LDA predicts that a sheet of platinum dioxide (PtO2) has a hole mass (harmonic mean over directions) of 3.310 m_e and a mean in-plane Young's modulus of the sheet of 141.5 N/m.